Computed values

We ran GGA-PBE on Y10MnCd3 (P63/mmc, #194) and found that its heat of formation is -0.15 eV per atom.
We ran SevenNet-0+D3(BJ) (machine-learned potential) on Sc2GeSiO7 (C2/m, #12) (C2/m site ordering, fraction of unlike pairs = 100%) and found that its heat of formation is -2.95 eV per atom.
When infinite-layer SrCuO2 is calculated with GGA-PBE, the heat of formation is -1.71 eV per atom.
When cubic perovskite MgSnO3 is calculated with GGA-PBEsol, the heat of formation is -1.56 eV per atom.
When ZrTiSi2 (Pmmm, #47) is calculated with SCAN (remark: doubtful: it includes the strain energy of another functional's geometry), the heat of formation is -0.51 eV per atom.
We ran SevenNet-0 (machine-learned potential) on AlB3N3P (P3m1) (remark: doubtful: it includes the strain energy of another functional's geometry) and found that its heat of formation is -0.27 eV per atom.
We ran PET-OMat-S (machine-learned potential) on Pd6SiGe2 (P-6, #174) and found that its heat of formation is -0.58 eV per atom.
We ran GGA-PBE on NbWS4 (Cm) (remark: doubtful: it includes the strain energy of another functional's geometry) and found that its heat of formation is -1.00 eV per atom.